{"formula": "Ru(0001) surface with a 1/4 ML p(2×2) oxygen adlayer in hcp hollow sites", "case": "surface Ru atom (bonded to H and 9 Ru, and to P of the adsorbate; 1.1 Å below the adsorbate-free surface's top heavy atom) beside reacted PH3 (split into PH2 (on Ru) and H (on Ru)), at a coverage of 0.99/nm²", "xc": "r²SCAN+rVV10", "remark": "other products may be lower", "bond length Ru-H [Å]": 1.78, "shortest bond length Ru-Ru [Å]": 2.63, "longest bond length Ru-Ru [Å]": 2.75, "bond length Ru-P (to the adsorbate) [Å]": 2.28}